Calculated properties

formula & space group & functional & result \\
\hline
Rb$_2$PbHfS$_4$ & C2/c, #15 & r2SCAN+rVV10 & Rb 4p orbital occupancy per atom 6.0; rubidium 4p band centre (filled states only, valence band top at zero) -10.84 eV; Pb 6s orbital occupancy per atom 1.9; lead 6s band centre (filled states only, valence band top at zero) -6.59 eV; Pb 6p orbital occupancy per atom 1.5; Hf 5d orbital occupancy per atom 2.5 \\
C$_9$H$_{10}$N$_4$O$_2$S & P$\bar{1}$, #2 & r2SCAN+rVV10 & formation enthalpy -0.07 eV atom⁻¹ \\